{"formula": "baddeleyite-type HfO2", "case": "Ba_Hf defect, net spin 1 μB at charge +1 and 0 μB at charge 0", "xc": "DD-r2SCAN", "remark": "such values missed their lab check", "effective phonon energy (charge +1, along the +1/0 configuration coordinate) [meV]": 31, "relaxation energy (charge 0, from the geometry of charge +1) [eV]": 1.44, "Huang Rhys factor (charge 0, from the geometry of charge +1)": 38, "effective phonon energy (charge 0, along the +1/0 configuration coordinate) [meV]": 33, "emission width at 0 K (electron capture at charge +1) [eV]": 0.59}